Computed values

At the HISS level, complex of one oxygen vacancy and 2 hydrogen atoms near the m-HfO2(001)/a-SiO2 interface (d = 5.9 Å from interface 1 into m-HfO2) (remark: one site in one model; its depth differs with its charge; not checked against measurements) shows a passivation reaction energy (negative if exothermic) exchanging atoms with H2 molecules (Fermi level at mid-gap of monoclinic HfO2) of -1.77 eV. At the HSE06 level, a missing oxygen atom with 2 added hydrogen atoms near the interface of o-Hf0.5Zr0.5O2(100) on a-SiO2 (offset 5.9 Å from interface no. 1 toward the interior of the orthorhombic Hf0.5Zr0.5O2) (remark: one site in one model; not checked against measurements) shows a defect passivation reaction energy, H2 molecule chemical-potential reference, exothermic negative, E_F at midgap of orthorhombic Hf0.5Zr0.5O2 of -0.34 eV. At the HSE06 level, a Si dangling bond (backed by three Si, a centre of the Pb family) with added H near the interface of SiO2 on Si(001) (1.0 Å into the Si from interface 1) (remark: one site in one model; a lower structure may be missing; this method missed its lab check) shows a passivation energy relative to H2 molecules (negative if exothermic) with the Fermi level at Si midgap of -1.23 eV. According to HSE06, O vacancy with 2 added H atoms near the amorphous Al2O3/amorphous SiO2 interface (distance from interface 1 into the amorphous SiO2: 0.5 Å) (remark: one site in one model; includes a wider rearrangement of the stack; not checked against measurements) has a reaction energy of passivation with H2 as the atomic reservoir, E_F at midgap of amorphous Al2O3 (negative if exothermic) of -0.56 eV. According to HSE06, C_Si associated with H near the interface of SiO2 on 4H-SiC(11-20) (Δz = 2.3 Å into 4H-SiC from interface 1) (remark: one site in one model; not checked against measurements) has a ΔE_pass (molecular H2 reference, E_F at 4H-SiC midgap, negative if exothermic) of 0.38 eV. According to HISS, an O vacancy with added H near the interface of amorphous HfO2 on monolayer MoS2 (1.1 Å into the amorphous HfO2 from interface 1) (remark: one site in one model; the defect moves or rebonds away from this site; a lower structure may be missing; the passivant doesn't stay bonded at the defect; includes a wider rearrangement of the stack; not checked against measurements) has a passivation ΔE referenced to molecular H2, midgap Fermi level of single-layer MoS2, negative if exothermic of -1.38 eV. According to HISS, N on O's site with added H near the interface of amorphous Al2O3 on amorphous InGaZnO4 (0.2 Å into the amorphous InGaZnO4 from interface 1) (remark: one site in one model; includes a wider rearrangement of the stack; its depth differs with its charge; the passivant doesn't stay bonded at the defect; an unsure charge correction; not checked against measurements) has a reaction energy of passivation with H2 as the atomic reservoir, E_F at midgap of amorphous InGaZnO4 (negative if exothermic) of -1.81 eV. At the HSE06 level, N on Ge's site with added H near the interface of GeO2 on Ge(001) (4.0 Å into the Ge from interface 1) (remark: one site in one model; not checked against measurements) shows a passivation energy relative to H2 molecules (negative if exothermic) with the Fermi level at Ge midgap of -0.60 eV. At the HSE06 level, Si-site P complexed with H in the vicinity of the Si(001)–Si4O5N2 interface (3.5 angstroms inside the silicon from interface 1) (remark: one site in one model; its depth differs with its charge; not checked against measurements) shows a passivation energy relative to H2 molecules (negative if exothermic) with the Fermi level at Si midgap of 0.70 eV. At the r2SCAN level, Sn on Ga's site with added H near the interface of amorphous SiO2 on β-Ga2O3(-201) (2.6 Å into the β-Ga2O3 from interface 1) (remark: one site in one model; not checked against measurements) shows a passivation reaction energy (negative if exothermic) exchanging atoms with H2 molecules (Fermi level at mid-gap of β-Ga2O3) of -0.40 eV. At the HISS level, defect complex of C_O and H near the interface of amorphous HfO2 on amorphous InGaZnO4 (distance from interface 1 into the amorphous InGaZnO4: 0.9 Å) (remark: one site in one model; includes a wider rearrangement of the stack; its depth differs with its charge; the passivant doesn't stay bonded at the defect; not checked against measurements) shows a reaction energy of passivation with H2 as the atomic reservoir, E_F at midgap of amorphous InGaZnO4 (negative if exothermic) of -1.78 eV. At the HISS level, an O dangling bond (backed by one Si) with added H near the interface of amorphous SiO2 on monolayer MoS2 (2.4 Å into the amorphous SiO2 from interface 2) (remark: one site in one model; a lower structure may be missing; the same calculation in HSE06 missed its lab check) shows a passivation ΔE referenced to molecular H2, midgap Fermi level of single-layer MoS2, negative if exothermic of -2.90 eV.